First-principles data

ordered Hf$_{0.5}$Zr$_{0.5}$O$_{2}$ [Pc], Fe$_\text{Hf}$, polar orthorhombic phase, Hf and Zr in alternate (001) planes, charge 0, spin 3, about C1 symmetry | r2SCAN on HSE06 geometries (remark: a lower, rearranged state exists) | sum of Fe atomic spin populations: 4.19 electrons | sum of Hf atomic spin populations: 0.00 electrons | sum of O atomic spin populations: 1.80 electrons | sum of Zr atomic spin populations: 0.01 electrons
gaseous SbF4⁻, singlet, anion of: antimony tetrafluoride | ωB97X-D3(BJ) | Sb Hirshfeld charge: 0.42 e | algebraically smallest Hirshfeld charge of an individual fluorine atom: -0.40 e | maximum Hirshfeld atomic charge q$_{max}$(F): -0.31 e
amorphous SiO2 with 4.1 OH per nm², reaction [C2H3O2]* + Mo(NtBu)2(NMe2)2 → NMe2* + [C2H3O2]Mo(NtBu)2(NMe2) (Mo(NtBu)2(NMe2)2 = bis(tert-butylimido)bis(dimethylamido)molybdenum) at a full inhibitor layer of acetic acid (bound by AcOH + OH* → C2H3O2* + H2O; 3.4 per nm²), less one molecule per cell,, 1.45 nm² cell, gas at 10 Pa | transition-state theory on ωB97M-V//r2SCAN+rVV10 (remark: not checked against measurements; an unconfirmed saddle; one patch of a glass that a learned potential made; the slab has a lower form; with estimated vibrations) | log10 k$_{fwd}$ (k$_{fwd}$ in s⁻¹, adsorbed reactant) at 250 °C: 4.2
adsorbed layer of oxygen atoms on the Si termination of TiSi(210) (lattice constants a > c > b), surface cell area 0.97 nm² | rev-vdW-DF2 (remark: not checked against measurements) | mean formation energy per adsorbate at 1.0 per nm², against O$_{2}$(g): -4.04 eV | mean formation energy per adsorbate at 4.1 per nm², against O$_{2}$(g): -4.01 eV | mean formation energy per adsorbate at 6.2 per nm², against O$_{2}$(g): -3.94 eV | mean formation energy per adsorbate at 8.2 per nm², against O$_{2}$(g): -3.87 eV
Si(100)-(2×1):H with H–Si–Si–H dimers, C atom (in C8H11O2Si; bonded to H and 2 C; one of 5 alike) of the adsorbed product of the step Si-H* + SiPh(OMe)3 → Si-SiPh(OMe)2* + MeOH, 0.85 nm⁻² coverage | HSE06 ΔSCF on r2SCAN+rVV10 geometries (remark: not checked against measurements; the product may have lower forms; less sure, as electrons probably drifted into a level that the hole pulls down) | core-level C 1s binding-energy shift (relative to C bonded to H and 2 C in gaseous SiPh(OMe)3, 1.39 and 1.40 Å from its heavy neighbours): -0.80 eV
CHCHCCH on the Mo/Si-terminated (110) surface of tetragonal MoSi$_{2}$ | rev-vdW-DF2 | Bader net charge Q$_{ads}$: -2.57 e | ΔΦ$_{ads}$ at an area of 1.25 nm² per adsorbate: -0.18 eV | highest-frequency harmonic mode of the adsorbate: 3032 cm⁻¹
cubic BAs [F-43m], interstitial Cu | DD-RSH-CAM | closest copper–boron distance, charge state +1: 2.12 Å
Mg substituting for one Si atom in the top layer of the Ni/Si-terminated NiSi(111) surface, b < a < c setting | r2SCAN+rVV10 on rescaled rev-vdW-DF2 geometries (remark: the same calculation in rev-vdW-DF2 missed its lab check on pure metals) | substitution energy of Mg for Si relative to bulk Mg and bulk Si: -0.28 eV | impurity segregation energy, E(this site) − E(same site type 4.9 Å deep): -0.98 eV
alpha-aluminum(III) oxide, v$_\text{O}$–v$_\text{O}$, charge +1, spin 1/2, about Ci symmetry, nucleus: Al with 5 O at 1.80 to 1.97 Å, 2.92 Å from the atom with the most spin, mean of 2 alike | PBEsol on HSE06 geometries (remark: the isotropic part lacks core polarization) | ²⁷Al Fermi contact coupling A$_{iso}$: 30.2 MHz | ²⁷Al anisotropic hyperfine constant b (A∥ = a + 2b): 4.62 MHz
In-Zn-O in the amorphous phase (In:Zn at. ratio 1:2), Zn atom (bonded to 3 O; 3.94 Å from the defect) at an O vacancy (charge +2; the missing O was bonded to 1 In and 3 Zn; nearest metals Zn at 2.0 Å, Zn at 2.2 Å, In at 2.4 Å, Zn at 2.7 Å and Zn at 3.3 Å) | DFT-r2SCAN (remark: not checked against measurements; a learned potential made the glass; includes a lasting rearrangement of the glass; without the cell's charged background, about 0.2 eV higher per unit of positive charge; with the core hole its sign may differ) | initial-state Zn 1s core-level shift (CLS) from the mean Zn binding energy in the defect-free film: 0.69 eV | change in the atom's initial-state Zn 1s binding energy on introducing the defect: -0.09 eV
vacancy-compensated B-doped Pca2₁ ZrO$_{2}$, B on 6.25% of cation sites and vacancies on 1.56% of O sites, no applied stress, one quasirandom Zr$_{30}$B$_{2}$O$_{63}$ supercell, single-domain homogeneous reversal by way of the T phase (P4_2/nmc) | DFT-r2SCAN (remark: not checked against measurements; the tetragonal structure is distorted) | energy of the switched state referenced to the as-built state, dopants staying on the same sites: 6.9 meV per formula unit | switched charge density along c divided by two (P$_{s}$): 44.3 μC/cm2
bare Mo(110) slab, reaction C6H9* + H2O → hexyne + OH* at a full inhibitor layer of 3-hexyne (bound by hexyne → C6H9* + ½ H2; 3.3 per nm²), 1.54 nm² supercell | RPBE//r2SCAN+rVV10 (remark: r2SCAN+rVV10 missed its lab check on layers' densities and losses) | reaction barrier from the adsorbed state: 0.56 eV | transition-state level, with the zero of energy at the separated reactants: 0.75 eV | adsorbed-product state energy with respect to the isolated reactants: -0.30 eV | ΔE$_{rxn}$ (separated reactants → separated products): -0.73 eV | reaction energy for desorption of the gaseous product: -0.42 eV
Al$_{2}$Lu [Fd$\bar{3}$m], off-center Cl on the Al site | RPBE + defect scattering theory (remark: not checked against measurements) | residual resistivity per atomic percent in the dilute limit: 29.2 μΩ cm per at.%
amorphous InGaZnO4, O atom (neighbours Ga at 1.89 Å (which has 4 O), Ga at 2.04 Å (5 O), Zn at 2.08 Å (4 O), Zn at 2.16 Å (4 O); 3.71 Å from the defect) at an O vacancy (charge +2; the missing O was bonded to 1 Ga and 2 Zn; nearest metals Zn at 2.3 Å, Zn at 3.0 Å, Ga at 3.4 Å, Zn at 3.5 Å and Ga at 3.6 Å), 1 eV broadening, energy scale calibrated to ZnO's measured peak | r2SCAN with half a core hole (remark: not checked against measurements; a learned potential made the glass; includes a lasting rearrangement of the glass) | σ$_{peak}$ (O K-edge absorption, 1st of 2 peaks): 1.52 Mb | O K-edge XANES peak height (absolute cross section, 2nd of 2 peaks): 0.85 Mb
Al(C$_{2}$H$_{5}$)Cl adsorbed on the Al/Ni-terminated NiAl(110) surface | RPBE//rev-vdW-DF2 (remark: the same calculation in rev-vdW-DF2 missed its lab check) | formation energy referenced to solid Al and gas-phase CH$_{4}$, HCl and H$_{2}$: -0.13 eV
amorphous In-Ga-Zn oxide (In:Ga:Zn = 2:1:1), O atom (neighbours In at 2.03 Å (which has 6 O), In at 2.06 Å (5 O), In at 2.16 Å (6 O)), defect-free, quenched sample 4, 1 eV broadening, energy scale calibrated to ZnO's measured peak | LAK with a full core hole on r2SCAN geometries (remark: not checked against measurements; a learned potential made the glass) | σ$_{peak}$ (O K-edge absorption, 1st of 3 peaks): 0.79 Mb | O K-edge XANES peak height (absolute cross section, 2nd of 3 peaks): 0.72 Mb | O K-edge XANES intensity at the top of peak 3 of 3 (as a cross section): 0.66 Mb
the gas-phase dissociation CoMe2⁻ → CoMe + CH3⁻ | ωB97M-V//ωB97X-D3(BJ) (remark: not checked against measurements) | dissociation energy at 0 K: 3.45 eV
rhombohedral lanthanum aluminium oxide, v$_\text{Al}$, charge -3, atom: O with 1 Al at 1.81 Å and 4 La at 2.39 to 2.73 Å, 2.1 Å from the defect | HSE06 ΔSCF on r2SCAN geometries (remark: such values missed their lab check) | O 1s BE shift vs. pristine crystal: -1.21 eV
bare W(110) slab, reaction [C4H10O3Si]H* + HfCl4 → [C4H10O3Si]HfCl3* + HCl at a full inhibitor layer of butyltrihydroxysilane (bound by Si(nBu)(OH)3 → SiC4H11O3* + ½ H2; 5.4 per nm²), less one molecule per cell,, in-plane cell area 1.48 nm², pressure of the gas 10 Pa | transition-state theory on optB88-vdW//r2SCAN+rVV10 (remark: not checked against measurements; from a constrained structure, not a true saddle; the reference layer relaxed to a lower form; with estimated vibrations) | Arrhenius E$_{a}$ of the reaction from the adsorbed state at 250 °C: 0.61 eV | log10 k$_{fwd}$ (k$_{fwd}$ in s⁻¹, adsorbed reactant) at 250 °C: 5.4 | base-10 logarithm of the reactive sticking coefficient, 250 °C: -6.9
gas-phase reaction Cu(dmae) → Cu + dmae, dmae: 2-dimethylaminoethoxo | PBE0-D3(BJ) (remark: not checked against measurements) | bond strength as the dissociation enthalpy at T = 298 K: 265.9 kJ mol⁻¹ | reaction entropy at 298 K and 1 bar: 142 J/(mol K)
ZrFCl⁻ formation by electron attachment to gas-phase ZrFCl$_{2}$ with loss of a neutral chlorine atom | r2SCAN-D4//ωB97X-D3(BJ) (remark: not checked against measurements; a ground state's spin is unsure) | thermochemical threshold at 0 K: 4.39 eV
gaseous Sn(NH2), name: amidotin | ωB97X-D3(BJ) | interatomic distance d(Sn-N): 2.010 Å
Ru(0001) with a quarter monolayer of N | DFT-PBEsol (remark: the added element's arrangement is assumed) | surface d-band centre of Ru, referenced to the Fermi energy: -1.66 eV
Ti(N(CH3)2)Cp adsorbed on Al-terminated γ-TiAl(110) | rev-vdW-DF2 | minimum Ti(ads)-Ti(surf) bond distance: 2.82 Å | nearest surface Al distance from adsorbate Ti: 2.84 Å | nearest surface Al distance from adsorbate N: 1.97 Å | r(Ti–N) within the adsorbate: 2.19 Å | r(C–N) within the adsorbate: 1.47 Å | longest intra-adsorbate Ti-C bond length: 2.43 Å
rutile TiO$_{2}$ with 2 Al_Ti and 1 V_O per 16-f.u. cell, single-domain Cm phase, lowest-energy configuration sampled, clamped at its stress-free lattice, 0 K, parent rutile axes ordered a ≤ b | DFT-PBEsol (remark: the same calculation in r2SCAN+rVV10 missed its lab check; functionals disagree over twofold along one direction; functionals disagree on whether it's polar; the cell is polar, so this may be a frozen ferroelectric's response; undoped rutile TiO2 comes out much too soft) | smallest principal static dielectric constant ε$_{s}$,min: 71.0 | intermediate principal component of the diagonalized static dielectric tensor: 154 | highest principal value of the static permittivity tensor: 292
anatase TiO2 with 2 La for Ti and 1 O vacancy in 12 formula units, lowest arrangement found, stress-free, space group P1, the ideal anatase cell's axes a ≤ b | DFT (LDA) (remark: the same calculation in r2SCAN+rVV10 missed its lab check; the anatase cell is partly reconstructed) | a-axis soft-mode frequency: 312 cm⁻¹ | soft-mode wavenumber along b: 295 cm⁻¹ | soft-mode wavenumber along c: 296 cm⁻¹ | soft-mode share of the a-axis lattice permittivity: 0.06 | soft-mode share of the b-axis lattice permittivity: 0.07 | soft-mode share of the c-axis lattice permittivity: 0.12
4H-carborundum [P6$_{3}$mc], Rh$_\text{i}$, net magnetization 2 μB (q = +1), 1 μB (q = 0), metastable geometry for q = +1 | DFT-HSE06 (remark: the carrier changes its orbital on the way; such barriers missed their lab check, and real ones can be far lower) | Marcus barrier for hole capture in charge state 0: 0.03 eV
gaseous MoEtCl4, name: tetrachloro(ethyl)molybdenum | binary-encounter-Bethe (BEB) theory on Hartree-Fock orbitals with an ωB97M-V threshold (remark: not checked against measurements; Hartree-Fock's electronic state may differ from DFT's) | maximum total electron ionization cross section σ$_{max}$: 21.4 Å² | electron energy at which the ionization cross section peaks: 74 eV
HfO$_{2}$ in non-crystalline form, reaction Hf-O + NH3 → Hf-NH2 + H-O of one molecule with one Hf-O bond, at the bond with the most stable TS found | rev-vdW-DF2 on r2SCAN+rVV10 geometries (remark: barely checked against measurements; a learned potential made the glass; probably about 0.2 eV too low, to judge by coupled cluster on molecules; the search is unsure in glasses with a metal; the attacked bond doesn't fully break; includes the molecule's move from another atom, where it may react more easily) | activation energy relative to the molecule's lowest-energy state next to the bond: 0.72 eV
gaseous ZrF2(NMe2)2⁻, doublet, anion of: bis(dimethylamido)difluorozirconium | ωB97X-D3(BJ) (remark: the ion is at best metastable) | zero-point energy: 4.510 eV
reaction of TaF$_{5}$ with N$_{2}$H$_{4}$ to form Ta(NH$_{2}$NH)F$_{4}$ and HF in the gas phase | transition-state theory with Eckart tunneling on PW6B95-D3(BJ)//ωB97X-D3(BJ) (remark: the same calculation in ωB97M-V missed its lab check on rates; the pair may be trapped as a complex) | log10 k at 100 °C (high-pressure limit, k in cm³ molecule⁻¹ s⁻¹): -17.0 | log10 k at 200 °C (high-pressure limit, k in cm³ molecule⁻¹ s⁻¹): -16.5 | log10 k at 300 °C (high-pressure limit, k in cm³ molecule⁻¹ s⁻¹): -16.1 | log10 k at 400 °C (high-pressure limit, k in cm³ molecule⁻¹ s⁻¹): -15.7
Lu$_{3}$TlC [Pm$\bar{3}$m], relaxed using the r2SCAN functional | DFT-PBEsol (remark: its Fermi surface is small, so slight doping could change this greatly) | product of bulk resistivity and electron mean free path, ρ₀λ, for constant mean free path: 215 ×10⁻¹⁶ Ω m²